NbRu$_4$Ge$_3$ [I4/mmm] by GAM => D(E) averaged from about 0.2 eV below to about 0.2 eV above E$_F$ 0.838 states/eV per atom
L21 TiFe$_2$Ga by AM05 => mean carrier speed at the Fermi energy 1.780 10⁵ m/s, degree of spin polarisation around E$_F$ -83.47 %, max. atomic spin moment m$_s$ 0.657 μ_B
LaFeNb$_2$O$_7$Cl [P4/mmm] by DFT-PBEsol => formation energy -2.57 eV/atom
In$_2$CS [I$\bar{4}$2d] by SevenNet-l3i5 (machine-learned potential) => formation energy 0.07 eV/atom